Compound & Space group & measured & Method & Remark & Formation enthalpy [eV atom⁻¹] \\
\hline
Ba4Nb2O9 & P63/m & - & SCAN & doubtful: it includes the strain energy of another functional's geometry & -3.14 \\
HRhS$_2$ & Pmn2$_1$ & - & r2SCAN+D3(BJ) & - & -0.49 \\
Ba8AgAs5 & I-4 & - & SevenNet-l3i5 (machine-learned potential) & - & -1.03 \\
Ti$_4$CN$_2$ & P1 & - & PBEsol & - & -1.43 \\
Ta6FeGa2 & P-62m & - & AM05 & doubtful: it includes the strain energy of another functional's geometry & -0.23 \\
BaCa$_2$ZnSe$_4$ & Cmcm & - & HSE06 & - & -1.86 \\
GaTaO$_4$ & I4$_1$md & - & r²SCAN & - & -2.65 \\
Ag$_4$Cu$_2$Ni$_3$ & Cm & - & PET-OMat-S (machine-learned potential) & - & 0.12 \\
HgZn3S3Te & P3m1 & - & LDA & doubtful: it includes the strain energy of another functional's geometry & -0.52 \\
Mg$_5$Zn & P-6m2 & - & HSE06 & doubtful: it includes the strain energy of another functional's geometry & 0.01 \\
Sc3AsS & P21/m & - & r2SCAN+rVV10 & doubtful: it includes the strain energy of another functional's geometry & -1.52 \\
Gd2S3-type Sc$_2$O$_3$ & Pnma & Sc2O3 (C-type (bcc), Ia-3): formation enthalpy = -1909 kJ/mol (298.15 K) & LDA & doubtful: it includes the strain energy of another functional's geometry & -3.97 \\